{"compound": "Ni3Si", "space_group": "Pm-3m", "system": "L12, pulled along [110], free to relax laterally and in shear", "method": "DFT (r2SCAN)", "remark": "past the first instability in r2SCAN", "transverse strain (along [001], at 5% tensile strain) [%]": -2.5, "transverse strain (along [001], at 7.5% tensile strain) [%]": -3.8, "transverse strain (along [001], at 8.1% tensile strain) [%]": -4.2, "transverse strain (along [001], at 8.8% tensile strain) [%]": -4.7, "transverse strain (along [001], at 9.3% tensile strain) [%]": -5.0, "transverse strain (along [001], at 10% tensile strain) [%]": -5.5}
{"compound": "Rh2Si", "space_group": "Pnma", "system": "Co2Si-type, b < a < c, uniaxial tension along [100], all other stress components relaxed", "method": "DFT (r2SCAN)", "transverse strain (along [010], at 1% tensile strain) [%]": -0.3, "transverse strain (along [010], at 2.5% tensile strain) [%]": -0.6, "transverse strain (along [010], at 5% tensile strain) [%]": -1.3, "transverse strain (along [010], at 7.5% tensile strain) [%]": -2.1, "transverse strain (along [010], at 10% tensile strain) [%]": -2.9, "transverse strain (along [010], at 12.5% tensile strain) [%]": -3.8}